Computed values

Compound & Symmetry & System & Functional & Remark & Result \\
\hline
Zn(N(CH$_3$)$_2$)(ads) → Zn(ads) + N(CH$_3$)$_2$(ads) on Mo(110) & - & - & optB88-vdW//rev-vdW-DF2 & this method puts whole depositions too far uphill & energy change of the surface reaction, each species adsorbed on its own -0.51 eV \\
appearance of H⁺ from gaseous CH$_2$ under electron impact (co-products: CH + 2 e⁻) & - & - & PBE0-D3(BJ)//ωB97X-D3(BJ) & not checked against measurements & thermochemical threshold at 0 K 18.14 eV \\
Cu & Fm$\bar{3}$m & I–vacancy complex & DFT (r2SCAN) & not checked against measurements; the small cell strains the interstitial, raising its energy & log₁₀ c$_v$ for 50% I trapping at 100 °C (c$_v$ in vacancies per host atom) -59.5; log₁₀ c$_v$ for 50% I trapping at 400 °C (c$_v$ in vacancies per host atom) -32.4; log₁₀ c$_v$ for 50% I trapping at 800 °C (c$_v$ in vacancies per host atom) -19.9 \\
gas-phase electron-impact dissociative ionization e + HfOCl → HfO⁺ + Cl + 2e & - & - & PBE0-D3(BJ)//ωB97X-D3(BJ) & not checked against measurements & thermochemical threshold at 0 K 12.15 eV \\
an O vacancy with 2 N in place of 2 O beside it near the interface of amorphous Al2O3 on amorphous InGaZnO4 & - & 0.7 Å into the amorphous InGaZnO4 from interface 2 & hybrid DFT (HSE06) & one site in one model & integrated spin density in charge state +2 0.00 Bohr magnetons \\
CsK2 & P63/mmc & r2SCAN structure & PBEsol + Boltzmann transport with a constant relaxation time & the same calculation in r2SCAN missed its lab check on Hall coefficients for a constant mean free path & initial slope dρ_H/dB of the ordinary Hall resistivity for B ∥ a at 295 K (negative if electron-like) -10.6 ×10⁻¹⁰ m³/C; normal Hall coefficient at 295 K in a weak magnetic field parallel to c (negative for n-type conduction) -4.51 ×10⁻¹⁰ m³/C; ordinary R$_H$ at 295 K (low-field limit, directional average, negative if electron-like) -8.59 ×10⁻¹⁰ m³/C \\
O vacancy in a stack of amorphous HfO$_2$ sandwiched between W(110) electrodes, with an excess of 6.2 O per nm² & - & within the amorphous HfO$_2$ layer, d = 5.6 Å from the electrode's outermost plane, interface 2, 4 Hf neighbours, 8.8×10¹³ cm^-2 & hybrid DFT (HSE06) & one site in one model; only metastable here & defect charge state in electronic equilibrium with the electrode 0.00 e; ΔN$_{Bader}$ of the electrode due to the defect (positive for electrons gained) 0.01; shortest distance across the vacancy, Hf-Hf 3.04 Å \\
α-cristobalite SiO2(101) with 4.9 F per nm², after adsorbing 3.7 HF per nm² & - & removal of one surface atom as H2O(g), 1.63 nm² cell & HSE06//r2SCAN+rVV10 & not checked against measurements; a rebuilt layer, which a real surface needn't reach; an upper bound & ΔE$_{removal}$ at the most favorable site found, with any ligands drawn from the surface 0.07 eV \\
gaseous Mo((CH3)3CN)2(N(CH3)2)2 & - & 10 Pa in 100 Pa of N2 & unimolecular rate theory on r2SCAN-D4//PBE0-D3(BJ) & the same calculation in ωB97M-V missed its lab check on main-group rates & lg(k/s⁻¹) at 100 °C, total for one-step unimolecular decomposition -11.9; lg(k/s⁻¹) at 200 °C, total for one-step unimolecular decomposition -5.2; lg(k/s⁻¹) at 300 °C, total for one-step unimolecular decomposition -1.6; lg(k/s⁻¹) at 400 °C, total for one-step unimolecular decomposition 1.5; thermal decomposition temperature, defined by k = 0.01 s⁻¹ for total one-step unimolecular decomposition 285 °C \\
the intrinsic stacking fault on (111) in a random zinc-blende Ga0.5Al0.5As alloy & - & without segregation & HSE06 on r2SCAN geometries & the same calculation in r2SCAN missed its lab check & stacking fault energy 32.2 mJ/m² \\
bond scission of adsorbed CH$_2$CO that gives CH$_2$C* and O* on iridium (111) & - & - & rev-vdW-DF2 & this method missed its lab check & forward barrier E$_a$,fwd, referenced to the adsorbed reactant 1.32 eV; E$_{TS}$ − E(gas-phase reactant) -0.52 eV \\
the reaction Ru(dmbd)(CO)3* → Ru(dmbd)(CO)2* + CO* on Ru(0001) precovered with 7.5 NH per nm² & - & 1.59 nm² cell, dmbd: 2,3-dimethylbutadiene & RPBE//rev-vdW-DF2 & the top lies below the separated reactants or products & E$_{TS}$ − E(gas-phase reactant) 0.24 eV; change in apparent activation energy relative to the clean surface, both measured from the gas phase 1.19 eV \\
electron-attachment-induced fragmentation of vapor-phase RuFCl$_3$ into RuFCl$_2$⁻ and neutral Cl & - & - & ωB97M-V//ωB97X-D3(BJ) & not checked against measurements; a ground state's spin is unsure & thermochemical threshold at 0 K -1.31 eV \\
non-crystalline Ga-Zn oxide of metal composition Ga:Zn = 2:1 & - & O atom (bonded to 3 Ga; 3.06 Å from the defect) at an O vacancy holding two H (charge +2; as one H on metal and a hydroxyl; the missing O was bonded to 3 Ga; nearest metals Ga at 1.6 Å, Ga at 2.0 Å, Ga at 2.3 Å, Zn at 3.1 Å and Ga at 3.2 Å) & LAK on r2SCAN geometries & such values missed their lab check; a learned potential made the glass & oxygen-17 quadrupolar coupling C_Q 6.21 MHz \\
D019 YAl$_3$ & P6$_3$/mmc & geometry optimized at the r²SCAN level & HSE06 + Boltzmann transport with a constant mean free path & the same calculation in r2SCAN missed its lab check; so anisotropic that a polycrystal's value can lie far from the mean & initial slope dρ_H/dB of the ordinary Hall resistivity for B ∥ a at 295 K (negative if electron-like) 2.49 ×10⁻¹⁰ m³/C; normal Hall coefficient at 295 K in a weak magnetic field parallel to c (negative for n-type conduction) -0.826 ×10⁻¹⁰ m³/C; ordinary R$_H$ at 295 K (low-field limit, directional average, negative if electron-like) 1.39 ×10⁻¹⁰ m³/C \\
sapphire (Al$_2$O$_3$) & - & complex of an interstitial hydrogen atom and an aluminum-site vacancy, q = 0, S = 1, approximate C1 symmetry & r2SCAN on HSE06 geometries & the ground state is unsure & spin population summed over all Al atoms -0.03 electrons; spin population summed over all H atoms 0.00 electrons; spin population summed over all O atoms 2.03 electrons \\